First-principles data

1. InGaZnO4 (amorphous, surface OH: 6.9 nm⁻²), band of the torsion of OH bonded to Ga (one mode per cell) at the reacting site before the step O-H* + TiCl4 → O-TiCl3* + HCl, A_cell = 1.2 nm²: GGA-PBEsol (remark: not checked against measurements; one small patch, and a learned potential made the glass; rough, from few k-points) infrared intensity (per cell, summed over both in-plane directions) 120 km/mol
2. α-cristobalite SiO2(101) with 4.9 single silanols per nm², band of the antisymmetric deformation of CH3 bonded to N (8 modes per cell) at the reacting site after the step O-SiMe3* + ZrCp(NMe2)3 → O-Zr(C5H5)(NMe2)2* + SiMe3(NMe2) (earlier: SiMe3(NMe2) binds at O-H and loses NMe2 as HNMe2), 1.6 nm² cell: rev-vdW-DF2 (remark: not checked against measurements; the product may have lower forms) infrared intensity (per cell, field normal to the surface) 16 km/mol
3. (2×1)-reconstructed Si(100) surface with each dimer capped by one NH2 and one H and all NH2 on the same side of the row, band of the bend of SiH bonded to three Si (8 modes per cell), A_cell = 1.2 nm²: rev-vdW-DF2 (remark: not checked against measurements) infrared intensity (per cell, field normal to the surface) 1.7 km/mol
4. bare ruthenium (0001) substrate, band of the umbrella of CH3 bonded to Al and Ru (one mode per cell) at the reacting site after the step AlMe3 → AlMe2* + Me*, A_cell = 1.0 nm²: r2SCAN+rVV10 (remark: not checked against measurements; the product may have lower forms) infrared intensity (per cell, field normal to the surface) 2.1 km/mol
5. β-Si3N4(0001) (NH2: 6.0 nm⁻², NH: 6.0 nm⁻²), band of the N-H stretch of weakly hydrogen-bonded NH2 bonded to Hf and Si (the lower in wavenumber of 2 such; one mode per cell) at the reacting site after the step N-H* + HfBr4 → N-HfBr3* + HBr, A_cell = 1.5 nm²: rev-vdW-DF2 (remark: not checked against measurements; the product may have lower forms) infrared intensity (per cell, field normal to the surface) 36 km/mol
6. hydroxylated monoclinic HfO2(-111), with 2.3 terminal OH and 2.3 bridging OH per nm², band of the symmetric Ru-C stretch of CH bonded to two C and Ru (mixed with the bend of OH bonded to Hf and Ru; one mode per cell) at the reacting site after the step O-H* + Ru(EtCp)(dmpd) → O-Ru(EtCp)* + Hdmpd (dmpd = 2,4-dimethylpentadienyl), 1.3 nm² cell: GGA-PBEsol (remark: not checked against measurements; the product may have lower forms) infrared intensity (per cell, field normal to the surface) 6.4 km/mol
7. pristine α-Al2O3(0001), band of the antisymmetric C-H stretch of CH3 bonded to N (the lower in wavenumber of 2 such; 2 modes per cell) at the reacting site after the step SiMe2(NMe2)2 → SiMe2(NMe2)* + NMe2*, A_cell = 1.4 nm²: GGA-PBEsol (remark: not checked against measurements; other bonds also changed, which the equation doesn't show; the product may have lower forms) infrared intensity (per cell, field normal to the surface) 5.7 km/mol